Simulation summary

monoclinic Li2HfO3 [#15] was studied in r2SCAN shifted to the HSE06 gap, where its optical absorption edge at 1 μm⁻¹ (direct transitions only) equals 6.58 eV, its calculated energy difference ΔE (absorption onset minus band gap) equals 0.56 eV, its optical absorption edge at 10 μm⁻¹ (direct transitions only) equals 6.95 eV, its direct absorption coefficient at 589 nm equals 0.00 per μm and its ideal solar conversion efficiency of a 0.5 micron thick PV cell without phonon-assisted absorption equals 0.0 %. Within DFT (r2SCAN), orthorhombic Y3Au4Si4 [#71] (remark: metallic, and in good metals electrons carry most of the heat) is found to have a bulk modulus divided by modulus of rigidity of 1.95, a v_l of 4.72 km/s, a v_t of 2.61 km/s, a Debye sound velocity v_D of 2.90 km/s, a Θ_D of 320 K and a minimum lattice thermal conductivity of 0.76 W/mK. Within r2SCAN+U, Cs2CoO3 [Cmce] is found to have a splitting between the top valence band and the next same-spin band of 0.00 eV. Within DFT (r2SCAN), monoclinic CaY2ZrN4 [#10] is found to have a magnitude of e²qQ/h at the Zr site of 31.0 MHz and a highest nuclear quadrupole resonance frequency of zirconium of 9.21 MHz. rhombohedral SrNi(SeO4)2 [#148] was studied in r2SCAN+U, where its cell volume per atom equals 13 Å³ per atom. tetragonal NbCo2Pd [#123] was studied in DFT (r2SCAN), where its closest Co–Pd contact distance equals 2.62 angstrom and its closest Nb–Co contact distance equals 2.62 angstrom. Within DFT (r2SCAN), hexagonal BaCu2Ga [#194] is found to have a luminous transmittance T_lum for a 10 nm thin film of 44 %, a width of the energy range where the principal components of Re ε differ in sign of 0.00 eV and an absorptive part ε_2 of the interband dielectric function averaged from 800 to 2500 nm of 19. orthorhombic PtZnGa2 [#63] was studied in DFT (r2SCAN), where its ⟨V_Bader⟩(Pt) equals 21.6 Å³, its ⟨V_Bader⟩(Zn) equals 13.6 Å³ and its ⟨V_Bader⟩(Ga) equals 14.7 Å³. rhombohedral K3Sc3TiS8 [#166] was studied in hybrid DFT (HSE06), where its calculated minimum vertical gap between the valence and conduction bands equals 2.00 eV and its calculated E_g (with SOC) equals 1.96 eV. Zr2AuC [Cmcm] was studied in DFT (r2SCAN), where its plasma energy equals 3.32 eV, its square root of the mean-square Fermi velocity equals 3.29 ×10⁵ m/s, its ρλ equals 17.0 ×10⁻¹⁶ Ω m², its min. plasma freq. equals 2.89 eV, its maximum plasma frequency equals 3.85 eV and its ρλ along the most favorable axis equals 14.2 ×10⁻¹⁶ Ω m². tetragonal Y2Pd4ZnSn3 [#115] was studied in DFT (r2SCAN), where its ΔE_f equals -0.7 eV/atom. Within r2SCAN shifted to the HSE06 gap, rhombohedral MgSc2SnO6 [#146] is found to have a long-wavelength limit of the optical refractive index n_∞ of 1.93, an optical dielectric constant of 3.73, a refractive index n (λ = 589 nm) of 1.97, a long-wavelength refractive-index anisotropy of 0.047, a Δn at 589 nm of 0.050 and an Abbe no. of 41. cubic NiMnTe [#216] was studied in DFT (r2SCAN), where its net magnetization equals 1.7 μ_B/atom. Within DFT (r2SCAN), tetragonal Ba2ZnAl4Ge3 [#115] is found to have a real part of the dielectric function at 633 nm of 0.36 and an absorptive part ε_2 of the complex permittivity for 633 nm light of 23. Within DFT (r2SCAN), hexagonal WRhP2 [#194] is found to have a worst-axis ρ_0λ of 14.4 ×10⁻¹⁶ Ω m². tetragonal Li2EuSiO4 [#121] was studied in DFT (r2SCAN), where its ⟨V_Bader⟩(Li) equals 3.1 Å³, its ⟨V_Bader⟩(Eu) equals 17.7 Å³, its ⟨V_Bader⟩(Si) equals 2.8 Å³ and its ⟨V_Bader⟩(O) equals 15.4 Å³. Within DFT (r2SCAN), orthorhombic TiAlGe [#63] is found to have a G-modulus of 83.6 GPa, a Young's modulus of 203 GPa, a Poisson's ratio of 0.21, a crystallographic density D_x of 5.20 g/cm^3, a bulk modulus of 116 GPa and a universal elastic anisotropy index of 0.61. monoclinic Sc4Ti2Ga3N3 [#15] was studied in DFT (r2SCAN), where its cell volume per atom equals 15 Å³ per atom. Na2ScMoO4 [P2/m] was studied in r2SCAN+U, where its ⟨V_Bader⟩(Na) equals 7.8 Å³, its ⟨V_Bader⟩(Sc) equals 8.3 Å³, its ⟨V_Bader⟩(Mo) equals 12.7 Å³ and its ⟨V_Bader⟩(O) equals 14.2 Å³. Within DFT (r2SCAN), cubic Fe4RhPt [#216] is found to have a spectral reflectance R(λ) at 450 nm of 61 %, a spectral reflectance R(λ) at 550 nm of 57 %, a spectral reflectance R(λ) at 633 nm of 57 % and a spectral reflectance R(λ) at 650 nm of 58 %. BaLa2Mg3 [P4/mmm] was studied in DFT (r2SCAN), where its imaginary part of the interband dielectric function at 3 eV equals 8.4 and its imaginary part of the interband dielectric function at 5 eV equals 4.1. monoclinic La3Cu2In4 [#12] was studied in DFT (r2SCAN), where its bulk modulus equals 58.5 GPa. Within DFT (r2SCAN), Ti2Co2Pd [P4/mbm] is found to have a magnitude of e²qQ/h at the Co site of 18.5 MHz, a highest nuclear quadrupole resonance frequency of cobalt of 3.93 MHz, a principal component of the electric field gradient at the palladium site of 5.88 ×10²¹ V/m², a Pd quadrupolar asymmetry parameter η_Q of 0.00, a magnitude of e²qQ/h at the Pd site of 93.8 MHz and a highest nuclear quadrupole resonance frequency of palladium of 28.1 MHz. trigonal Ti2SnO6 [#162] was studied in r2SCAN shifted to the HSE06 gap, where its optical absorption edge at 1 μm⁻¹ (direct transitions only) equals 4.18 eV, its calculated energy difference ΔE (absorption onset minus band gap) equals 0.71 eV, its optical absorption edge at 10 μm⁻¹ (direct transitions only) equals 4.49 eV, its direct absorption coefficient at 589 nm equals 0.00 per μm and its ideal solar conversion efficiency of a 0.5 micron thick PV cell without phonon-assisted absorption equals 0.0 %. Within r2SCAN + SOC, Sc2FeCu [P4/mmm] is found to have a m_L(Fe) with spins along the c direction of 0.044 Bohr magnetons and a m_orb(Fe) for M ∥ a of 0.055 Bohr magnetons. Within DFT (r2SCAN), hexagonal Y6PdGe2 [#189] is found to have a closest Y–Pd contact distance of 2.94 angstrom and a closest Y–Ge contact distance of 3.02 angstrom. orthorhombic CsZnNpTe3 [#63] was studied in r2SCAN+rVV10, where its ΔE_f equals -1.2 eV/atom. Within r2SCAN+U shifted to the HSE06 gap, monoclinic LiFeSiO4 [#7] is found to have an optical absorption edge at 1 μm⁻¹ (direct transitions only) of 4.51 eV, a calculated energy difference ΔE (absorption onset minus band gap) of 0.06 eV, an optical absorption edge at 10 μm⁻¹ (direct transitions only) of 4.67 eV, a direct absorption coefficient at 589 nm of 0.00 per μm and an ideal solar conversion efficiency of a 0.5 micron thick PV cell without phonon-assisted absorption of 0.0 %. Zr2Co2Ag [P4/mbm] was studied in DFT (r2SCAN), where its cell volume per atom equals 17 Å³ per atom. Within DFT (r2SCAN), Ga4B6O15 [R3] is found to have a bulk modulus divided by modulus of rigidity of 1.67, a v_l of 6.98 km/s, a v_t of 4.03 km/s, a Debye sound velocity v_D of 4.47 km/s, a Θ_D of 605 K and a minimum lattice thermal conductivity of 1.7 W/mK. orthorhombic Zr2Rh5Pt [#55] was studied in DFT (r2SCAN), where its calculated band gap E_g equals 0.0 eV. Within DFT (r2SCAN), tetragonal Pd5Ag4 [#139] is found to have a ΔE_f of -0.1 eV/atom.